Simulation summary

| crystal | symmetry | case | method | remark | defect formation energy [eV] |
|---|---|---|---|---|---|
| Au6In2Sn | C2/m | neutral In-on-Au antisite (next to 5 Au, 4 In and 1 Sn), 27-atom cell, from the pure elements | BEEF-vdW | doubtful: it includes the strain energy of another functional's geometry | 0.51 |
| NiSnTe₄ | #10 | neutral missing tin atom, 24-atom supercell, elemental reference states | DFT (r2SCAN) | doubtful: it includes the strain energy of another functional's geometry | 0.64 |